{"formula": "molybdenum at the coincidence-lattice interface of rhodium (111) with the nitrogen-terminated (0001) face of WC-type TaN", "case": "substituting on the most compressed Rh site, one solute atom per 1.00 nm², matched at 16:13 surface cells, rotated by 13.9°, TaN strained by 1.5% and 1.5%", "xc": "r2SCAN", "remark": "not checked against measurements; an idealized interface, with no sites tried inside the TaN", "impurity segregation energy with respect to the substitutional position in bulk Rh (negative = attractive) [eV]": 0.00}
{"formula": "Zr impurity at the Σ5 (210)[001] symmetric tilt grain boundary in face-centered cubic Rh", "case": "one solute atom per 0.81 nm²", "xc": "r2SCAN", "remark": "this method missed its lab check", "min E_seg vs. substitutional solute in bulk Rh (E_seg < 0: segregation favored) [eV]": -0.63}